DFT results

NbKO₂S (space group P4mm), biaxially strained by +4.5% in the (001) plane, cell otherwise fixed; GW (G0W0 from PBE); theoretical minimum direct energy gap: 3.259 eV
TiZnTl₂S₄ (space group C2/m), applied [100]–[010] shear of +1.5%; GGA-PBE; theoretical minimum direct energy gap: 0.478 eV
6H-silicon carbide (space group P6₃mc); r2SCAN+D4; theoretical minimum direct energy gap: 3.543 eV [experiment: SiC (3C, F-43m): smallest direct gap 6.0 eV (298 K)]
Al₂GaIn₂Sb₅ (space group Cm); HSE06@PBE; theoretical minimum direct energy gap: 0.721 eV
LaTiNO2 (space group Pmma); GGA-PBEsol; theoretical minimum direct energy gap: 0.733 eV
HfMgSi₂O₇ (space group C2), biaxially strained by +2.4% in the (010) plane, cell otherwise fixed; GGA-PBEsol; theoretical minimum direct energy gap: 4.633 eV
Al₂PSb (space group P4̄m2); HSE06@PBE; theoretical minimum direct energy gap: 1.232 eV
rhombohedral antimony triiodide (space group R3̄); HSE06@PBE; theoretical minimum direct energy gap: 2.577 eV [experiment: band gap 2.2 eV]